Calculated properties

Cd4 S1 Se2 Te1 (space group I-42m), tellurium vacancy (V(Te)) by r2SCAN+rVV10 with HSE06 band edges (remark: further charges may be stable) -> transition level above valence band (+2/0) 0.99 eV, transition level below conduction band (+2/0) 0.56 eV
BeGeN2 (space group Pna21), Ge on N's site, site 4a at 0.09 0.63 0.39 by DD-RSH-CAM (remark: further charges may be stable) -> transition level above valence band (0/-1) 3.42 eV, transition level below conduction band (0/-1) 2.25 eV